Simulation summary

compound	space group	case	method	calculated VBM–CBM gap [eV]	measured
AlAs3Ga2	Cmc2_1	-	HSE06	1.79	-
Na3Sr3P2Sb	P-62m	-	HSE06	1.52	-
ordered Rb0.5K0.5ZnSb	P-3m1	-	HSE06	1.33	-
Al3W	Pm-3m	-	HSE06	0.00	-
NbPbRh	F-43m	-	PBEsol	0.80	-
LiRbSe	P4/nmm	-	rSCAN	2.90	-
silicon carbide	Imm2	at 15 GPa	GW (G0W0 from HSE06)	1.34	SiC (4H, P63mc) at ambient pressure: band gap = 3.2 eV (indirect)
BiCuO4	Cmmm	biaxially strained by -1% in the (001) plane	MGGAC	0.00	-